formula; space group; theory; average energy of a set of vacancies [eV]
NiZnAl₄; I4₁/amd; DFT (r2SCAN); 1.38
Y₄ZrSi₃; P3̄1m; DFT (r2SCAN); 1.89
Fe₄Si; I4/m; DFT (r2SCAN); 1.24
DyNiRh; Imma; DFT (r2SCAN); 1.46
GdPd₂Al₃; P6/mmm; DFT (r2SCAN); 1.72
SrAu₂; Imma; DFT (r2SCAN); 1.01
YFeSi₃; I4mm; DFT (r2SCAN); 1.72
Ti2SnSi3; C2221; DFT (r2SCAN); 1.74
Fe₄CoSi; P3m1; DFT (r2SCAN); 1.26
LaAg₂Bi₂; Cmcm; DFT (r2SCAN); 0.86
Sc3Fe3InGa8; Pm-3m; DFT (r2SCAN); 0.96
TaMo₄; I4/mmm; DFT (r2SCAN); 3.78